DFT results

Task: estimate the QSGW with the vertex result for rock-salt MgS [Fm-3m].
Answer: vertex-corrected QSGW band gap 4.88 eV and minimum vertical gap Eg,dir at the vertex-corrected QSGW level 5.74 eV

Task: estimate the DFT (r2SCAN) result for B4W [P63/mmc, No. 194].
Answer: shear modulus 229 GPa and elastic modulus 550 GPa

Q: What does hybrid DFT (HSE06) give for Tl4Au6Se5 [P-62c]?
A: The computed minimum direct band gap is 1.65 eV and the computed band-gap energy (incl. SOC) is 1.52 eV.

Task: estimate the r2SCAN+rVV10 result for Cu2SeSnTe3Zn [P1, No. 1].
Answer: K0 57 GPa